Simulation summary

NEt3 adsorbed on Si(100)-(2×1), with one H on each dimer atom, intact molecule, surface coverage 0.85 nm^-2 by ωB97M-V//r2SCAN+rVV10 (remark: not checked against measurements) -> E_ads (negative for stable adsorption) -0.48 eV
Al(CH3CH(CH2)CH3)2(EtCp) adsorbed on Al/Ir-terminated IrAl(110) by RPBE//rev-vdW-DF2 (remark: the same calculation in rev-vdW-DF2 missed its lab check) -> adsorption energy (negative values indicate binding) -0.51 eV, reaction energy of formation from solid aluminum, gaseous CH4 and gaseous H2 13.97 eV
acetic acid adsorbed on diamond(100)-(2×1), with one H on each dimer atom, intact molecule, surface coverage 0.99 nm^-2 by r2SCAN+rVV10 (remark: not checked against measurements) -> E_ads (negative for stable adsorption) -0.31 eV
SiCl4 adsorbed on hydroxylated monoclinic HfO2(-111), with 2.3 terminal OH and 2.3 bridging OH per nm², coverage 0.76 per nm², intact by RPA@PBEsol//r2SCAN+rVV10 (remark: not checked against measurements; at best metastable, as a reacted form is lower in r2SCAN+rVV10) -> E_ads (negative for stable adsorption) -1.06 eV
C2H4 on Mo(111) by optB88-vdW//rev-vdW-DF2 (remark: the same calculation in rev-vdW-DF2 missed its lab check) -> adsorption energy (negative values indicate binding) -1.48 eV, formation energy relative to CH4(g) and H2(g) 0.83 eV
NH2 adsorbed on α-cristobalite SiO2(101) with 4.9 Si-CH3 per nm², coverage 0.61 per nm², intact by HSE06-D3//r2SCAN+rVV10 (remark: not checked against measurements) -> E_ads (negative for stable adsorption) -0.25 eV
BF3 adsorbed on bare cubic TaN(100), distorted, coverage 0.65 per nm², intact by rev-vdW-DF2 (remark: the same calculation in r2SCAN+rVV10 missed its lab check; the thin slab distorts; the surface is metastable, as it has a lower form) -> E_ads (negative for stable adsorption) -1.91 eV
H2O2 adsorbed on bare α-Al2O3(0001), coverage 0.73 per nm², intact by RPBE-D3//r2SCAN+rVV10 -> E_ads (negative for stable adsorption) -1.33 eV